Simulation summary

Calculations on KYbS2 (R-3m) with DFT-r2SCAN yield a nearest neighbours (Yb–S) of 2.73 Å and a nearest neighbours (K–S) of 3.19 Å.
With DFT-r2SCAN, we obtain for Pt2Zr4O (I4/mmm, #139) a reflectance (450 nm) of 49 %, a reflectance (550 nm) of 49 %, a reflectance (633 nm) of 50 % and a reflectance (650 nm) of 51 %.